Compound; Space group; Case; Method; Result
epsilon-ZrH2; I4/mmm; -; DFT (PBEsol); "density of states within about 0.2 eV of the Fermi level 0.193 states/eV per atom; mean Fermi velocity 4.548 10⁵ m/s; Drude plasma energy (mean over directions) 3.732 eV; Drude plasma energy (in the basal plane) 3.643 eV; Drude plasma energy (along c) 3.906 eV; resistivity times mean free path, ρλ (mean over directions) 19.39 10⁻¹⁶ Ω m²"
ScAu2Al; Fm-3m; on the lattice of ScAu2In; DFT-LDA; "density of states within about 0.2 eV of the Fermi level 0.463 states/eV per atom; mean Fermi velocity 7.019 10⁵ m/s"
CrB-type NbB; Cmcm; +2.25% shear strain between [010] and [001]; DFT (PBEsol); "density of states within about 0.2 eV of the Fermi level 0.236 states/eV per atom; mean Fermi velocity 5.905 10⁵ m/s; Drude plasma energy (mean over directions) 4.879 eV; resistivity times mean free path, ρλ (mean over directions) 13.89 10⁻¹⁶ Ω m²; energy relative to the unstrained cell 3.516 meV/atom; shear stress 4.484 GPa"
B19 PtMo; -; +2.25% equibiaxial strain in (010), other strain components zero; DFT-LDA; "density of states within about 0.2 eV of the Fermi level 0.717 states/eV per atom; mean Fermi velocity 3.917 10⁵ m/s; energy relative to the unstrained cell 31.75 meV/atom; mean in-plane stress, positive in tension 15.67 GPa"